First-principles data

Calculations on a neutral Hf-on-Zr antisite (site 1 of 2) in Hf2Zr2Se5Te3 in P3m1 (36-atom cell) with r²SCAN+D3(BJ) yield an average outward breathing displacement of the defect's nearest neighbours of -0.024 Å and a largest displacement of a host atom of 0.035 Å.